{"compound": "Ag2Pt2Pd5", "space_group": "#2", "method": "r²SCAN", "electronic density of states N(EF) with SO coupling [per eV per atom]": 1.26}
{"compound": "GaMnNi2", "space_group": "#225", "method": "r²SCAN", "total magnetic moment per atom [μ_B/atom]": 1.19, "lab value": "saturation moment per atom 1.04 μB (L21, spontaneous magnetisation at 4.2 or 5 K)"}
{"compound": "Ta5Nb5Si6", "space_group": "Cm", "method": "r²SCAN", "average Bader volume of Ta [Å³]": 15.3, "average Bader volume of Nb [Å³]": 14.8, "average Bader volume of Si [Å³]": 17.3}
{"compound": "CrZn2N3", "space_group": "#36", "method": "r²SCAN", "shear modulus [GPa]": 67.1, "Young's modulus of elasticity [GPa]": 178, "Poisson's ratio ν": 0.33, "mass per unit volume [g/cm^3]": 5.51, "bulk modulus under hydrostatic loading [GPa]": 172, "universal elastic anisotropy index": 0.08}
{"compound": "VNa2KF6", "space_group": "#14", "method": "r2SCAN+U", "shortest V–F distance [angstrom]": 1.92, "shortest Na–F distance [angstrom]": 2.24, "shortest K–F distance [angstrom]": 2.44}
{"compound": "CuNi3Co2", "space_group": "#123", "method": "r²SCAN", "ε2^inter(0.5 eV)": 54, "ε2^inter(0.75 eV)": 44, "ε2^inter(1 eV)": 37, "ε2^inter(1.25 eV)": 36, "ε2^inter(1.5 eV)": 28, "ε2^inter(2 eV)": 21}
{"compound": "BiPtHo", "space_group": "#216", "method": "r²SCAN", "Fermi-level density of states [per eV per atom]": 0.015}
{"compound": "MgNiZn3", "space_group": "P1", "method": "r²SCAN", "real part of the dielectric function at 633 nm": -3.7, "imaginary part of the dielectric function at 633 nm": 25}